{"formula": "a free-standing (011) film of 8 cation layers cut from polar orthorhombic (Pca21) HfO2", "case": "polar axis c, with 1 HF taken up on each face per 37 Å² cell", "xc": "LDA on r2SCAN+rVV10 geometries", "remark": "not checked against measurements; includes the effect of the field from its faces' net charge; it may have no barrier to the lower form; only metastable", "slab energy in excess of the bulk crystal and free HF at 0 K, divided by the total area of both surfaces [J/m^2]": 0.809, "formation energy relative to monoclinic P21/c bulk and gas-phase HF at 0 K [meV per cation]": 283.0}
{"formula": "isolated slab with 5 metal-atom layers built from bulk P42/nmc Hf₀.₅Zr₀.₅O₂ in the (112) orientation", "case": "indexed on a 3.6 × 3.6 × 5.2 Å cell, Hf and Zr in alternate planes, bare", "xc": "PBEsol on r2SCAN+rVV10 geometries", "remark": "not checked against measurements; the film left that phase as it relaxed, and what it became depends on the search", "surface excess energy per unit area relative to the parent crystal, averaged over both sides [J/m^2]": 1.544, "relative energy ΔE referenced to monoclinic P21/c bulk [meV per cation]": 813.2, "magnitude of the vacuum potential step across the slab [eV]": 0.00}
{"formula": "Pca2_1 ZrO₂ (100) slab in vacuum (8 cation layers)", "case": "polar axis c, in-plane lattice relaxed, with areas as cut, bare", "xc": "HSE06 on r2SCAN+rVV10 geometries", "remark": "not checked against measurements; the film left that phase as it relaxed, and what it became depends on the search", "surface excess energy per unit area relative to the parent crystal, averaged over both sides [J/m^2]": 1.047, "relative energy ΔE referenced to monoclinic P21/c bulk [meV per cation]": 272.9, "magnitude of the vacuum potential step across the slab [eV]": 0.00}